With r2SCAN, we obtain for the (101) facet of Ba2Ga10Pd in No. 139 (terminated by Ba over Ga and Ga) a work function of 3.04 eV. Calculations on the (100) surface of antiperovskite Ce3AlN in Pm-3m (ending in CeAl over Ce2N) with r2SCAN yield a work function of 2.51 eV. Calculations on the (111) facet of GaIr2Mn in No. 225 (terminated by Ir over Mn) with r2SCAN yield a work function of 5.00 eV. Calculations on the (01-12) facet of Cr3Cu2S8Ta in No. 166 (terminated by half a plane of Cu over CrTaS4) with r2SCAN yield a work function of 4.68 eV. Calculations on the (100) surface of Ir4Ge3Si in Pm (ending in Ge over 2 Ir and Ge) with r2SCAN yield a work function of 4.88 eV. With r2SCAN, we obtain for the (001) surface of BaRuZn2Ga in P4/mmm (ending in RuZn2 over BaGa) a work function of 4.21 eV. Calculations on the (110) facet of Ni2Sc2Sn in No. 127 (terminated by half a plane of Sc over Ni) with r2SCAN yield a work function of 3.63 eV. Calculations on the (001) facet of In8La2Mg in No. 123 (terminated by half a plane of Mg over 2 In) with r2SCAN yield a work function of 3.72 eV. Calculations on the (001) facet of Eu8In3 in No. 2 (terminated by half a plane of Eu over 3 Eu) with r2SCAN yield a work function of 2.55 eV. With r2SCAN, we obtain for the (100) surface of La21Fe8C12Bi7 in Fm-3m (ending in 2 C over 4 La) a work function of 2.73 eV. Calculations on the (100) facet of AuNbPd6 in No. 123 (terminated by NbPd2Au over 4 Pd) with r2SCAN yield a work function of 4.70 eV. Calculations on the (110) surface of BaRhIn3 in Cmmm (ending in half a plane of In over In and Ba) with r2SCAN yield a work function of 3.76 eV.